Calculated properties

Sc3Pt4In in Pmma was studied in r2SCAN, where its calculated band gap including spin-orbit coupling equals 0.00 eV.
Within HSE06, NbOsTe₄ in Pmn2₁ is found to have a calculated band gap including spin-orbit coupling of 0.00 eV.
Within HSE06, CaPb2As2 in R-3m is found to have a calculated band gap including spin-orbit coupling of 0.08 eV.
Within HSE06, MgSb₂Zr in Imm2 is found to have a calculated band gap including spin-orbit coupling of 0.00 eV.
Within r2SCAN+rVV10, Cu₃InTe₄ in P4̄m2 is found to have a calculated band gap including spin-orbit coupling of 0.00 eV.
Ni₂SnY₂ in P4/mbm was studied in r2SCAN, where its calculated band gap including spin-orbit coupling equals 0.00 eV.
Within HSE06, Bi3TeSe6 in P21/m is found to have a calculated band gap including spin-orbit coupling of 0.00 eV.
Within r2SCAN, GaPdPt₃ in Cmcm is found to have a calculated band gap including spin-orbit coupling of 0.00 eV.
S₄SnY₆ in Cmcm was studied in HSE06, where its calculated band gap including spin-orbit coupling equals 0.00 eV.
La₂Pt₄Sb₃Zn in P4̄m2 was studied in r2SCAN, where its calculated band gap including spin-orbit coupling equals 0.00 eV.
Cu₆MnSn in Amm2 was studied in r2SCAN, where its calculated band gap including spin-orbit coupling equals 0.00 eV.
BaTa3Se6 in P63/mcm was studied in r2SCAN+rVV10, where its calculated band gap including spin-orbit coupling equals 0.00 eV.